DFT results

| Formula | Symmetry | Case | Method | Eg used (HSE06+SOC, < 0 for band overlap) [eV] |
|---|---|---|---|---|
| yttrium copper telluride (YCuTe₂) | P3m1, #156 | temperature: 600, bands: hse06, doping: 20 | r2SCAN's bands fitted to HSE06's (with spin-orbit coupling) | 0.87 |
| Li2Mo3S4 | R-3 | temperature: 600, bands: hse06, doping: 21 | r2SCAN's bands fitted to HSE06's (with spin-orbit coupling) | 2.25 |